{"compound": "BaSrZn2SiGa", "space_group": "#156", "method": "r2SCAN", "ΔHf [eV atom⁻¹]": -0.43}